DFT results

At the DFT-r2SCAN level, NiRu2Al3 (Cmmm) shows an E$_f$ of -0.78 eV per atom.

At the DFT-r2SCAN level, Ag$_2$MnSiSe$_4$ (#31) shows an E$_f$ of -0.49 eV per atom.

According to r2SCAN+rVV10, AgZnGaTe3 (I-42d) has an E$_f$ of -0.37 eV per atom.

When MgCd (Pmma) is measured, the formation enthalpy is -16.3 kJ/mol for MgCd (B19). At the DFT-r2SCAN level, B19 Mg$_{0.5}$Cd$_{0.5}$ shows an E$_f$ of -0.11 eV per atom.

According to DFT-r2SCAN, Sc$_4$SnS$_2$ (#63) has an E$_f$ of -1.48 eV per atom.

At the DFT-r2SCAN level, Li$_2$CdGeS$_4$ (#31) shows an E$_f$ of -1.00 eV per atom.

At the DFT-r2SCAN level, Mn3O5(OH) (Pnma) shows an E$_f$ of -1.88 eV per atom.

At the r2SCAN+rVV10 level, Ag$_2$BeGeS$_4$ (#82) shows an E$_f$ of -0.53 eV per atom.